DFT results

Zn2Ni3O8 [C2/m], (201) surface, ending in half a plane of Ni over 2 O by r2SCAN+U -> outward relaxation of surface Ni atoms relative to the slab center -0.25 Å